When an ordered monolayer of the amine C10H6F17N (R-NH2 → RNH2*, R = 1H,1H,2H,2H-perfluorodecyl) on pristine Ni(111) (coverage 2.75 molecules nm⁻², 1 per surface cell) is calculated with BEEF-vdW on rev-vdW-DF2 geometries (remark: this kind of calculation missed its lab check; such changes were mostly too negative), the ΔΦ is -1.09 eV. We ran optB88-vdW on rev-vdW-DF2 geometries on an ordered monolayer of the sulfonic acid C8H18O3S (R-SO3H → RSO3* + ½ H2, R = octyl) on pristine Ir(111) (coverage 5.24 molecules nm⁻², 1 per surface cell) (remark: this kind of calculation missed its lab check; such changes were mostly too negative; noisy by about 0.05 eV) and found that its ΔΦ is -3.51 eV. When an ordered monolayer of the carboxylic acid C13H10O2 (R-COOH → RCOO* + ½ H2, R = biphenyl-4-yl) on pristine Pt(111) (coverage 4.28 molecules nm⁻², 2 per surface cell) is calculated with optB88-vdW on rev-vdW-DF2 geometries (remark: this kind of calculation missed its lab check; such changes were mostly too negative; noisy by about 0.05 eV), the ΔΦ is -2.26 eV. We ran optB88-vdW on rev-vdW-DF2 geometries on an ordered monolayer of the carboxylic acid C12H22O2 (R-COOH → RCOO* + ½ H2, R = undec-10-enyl) on pristine Co(0001) (coverage 5.44 molecules nm⁻², 2 per surface cell) (remark: this kind of calculation missed its lab check; such changes were mostly too negative; noisy by about 0.05 eV) and found that its ΔΦ is -1.18 eV.